{"formula": "YMnNiGe2", "sg": "I-4m2", "xc": "SevenNet-0 (machine-learned potential)", "lowest optical phonon at the zone centre (negative if imaginary) [cm⁻¹]": 78.79}
{"formula": "Sc₃MnC₃", "sg": "Cmcm, No. 63", "xc": "DFT-PBEsol", "lowest optical phonon at the zone centre (negative if imaginary) [cm⁻¹]": 149.7}